Within r2SCAN on HSE06 geometries, the Ba–N complex (BaHf–NO) in monoclinic HfO$_2$ in P2$_1$/c, #14 (charge +2, spin 1/2, on the O site with 3 Hf at a mean 2.08 Å, about C1 symmetry, nucleus: O with 3 Hf at 2.10 to 2.16 Å, 2.65 Å from the atom with the most spin) is found to have a ¹⁷O quadrupole coupling constant of 1.04 MHz and a N↑ − N↓ in the atom's Voronoi cell of 0.018 electrons.